DFT results

| Compound | Case | Method | Remark | Result |
|---|---|---|---|---|
| tetragonal barium titanium oxide | Ba-site Mo | HSE06 hybrid DFT | the perfect host is probably unstable at 0 K | Mo–O nearest-neighbour bond length for charge +1 1.96 angstrom; molybdenum displacement from the lattice site in the +1 charge state 0.91 angstrom |
| cubic scandium(III) oxide | Sc-site Mo, on the 8a site with 6 O neighbours at a mean 2.12 Å | DD-RSH-CAM | - | Mo–O nearest-neighbour bond length for charge -2 2.20 angstrom; molybdenum displacement from the lattice site in the -2 charge state 0.21 angstrom |